First-principles data

Formula  Symmetry  System  Method  Result
L12 CrNi3  Pm-3m  +2% uniaxial strain along [001]  hybrid DFT (HSE06)  density of states N(E) averaged over approximately E<sub>F</sub> ± 0.2 eV 0.599 states/eV per atom; spin polarisation near the Fermi level 4.92 %; largest local spin magnetic moment μ<sub>spin</sub> 3.247 Bohr magnetons
Ni<sub>5</sub>Cr  Cmmm, No. 65  -  r2SCAN+rVV10  density of states N(E) averaged over approximately E<sub>F</sub> ± 0.2 eV 1.025 states/eV per atom; spin polarisation near the Fermi level 5.07 %; largest local spin magnetic moment μ<sub>spin</sub> 2.426 Bohr magnetons
InAgCa  I4/mmm, No. 139  -  hybrid DFT (HSE06)  density of states N(E) averaged over approximately E<sub>F</sub> ± 0.2 eV 0.324 states/eV per atom
MgLaCuAu  R3m  -  DFT (r2SCAN)  density of states N(E) averaged over approximately E<sub>F</sub> ± 0.2 eV 0.644 states/eV per atom; mean magnitude of the group velocity on the Fermi surface 5.065 10⁵ m/s; direction-averaged ω<sub>p</sub> 4.922 eV; basal-plane Drude plasma energy ħω_p 5.540 eV; unscreened plasma frequency along c 3.363 eV; orientationally averaged ρλ figure of merit 12.03 10⁻¹⁶ Ω m²
Ru<sub>2</sub>LaSiAs  I4mm, No. 107  -  DFT (r2SCAN)  density of states N(E) averaged over approximately E<sub>F</sub> ± 0.2 eV 0.425 states/eV per atom
Au<sub>2</sub>LaGe<sub>2</sub>  I4/mmm, No. 139  -  LDA (VWN)  density of states N(E) averaged over approximately E<sub>F</sub> ± 0.2 eV 0.290 states/eV per atom
W<sub>3</sub>Nb  P4/mmm, No. 123  -  DFT (PBEsol)  density of states N(E) averaged over approximately E<sub>F</sub> ± 0.2 eV 0.379 states/eV per atom; mean magnitude of the group velocity on the Fermi surface 8.031 10⁵ m/s; G<sub>VRH</sub> 129.9 GPa; polycrystalline Young's modulus (Hill) 338.9 GPa; c<sub>11</sub> 457.1 GPa; c<sub>12</sub> 223.3 GPa
GeTe (germanium(II) telluride)  Cmcm, No. 63  -  hybrid DFT (HSE06)  density of states N(E) averaged over approximately E<sub>F</sub> ± 0.2 eV 0.123 states/eV per atom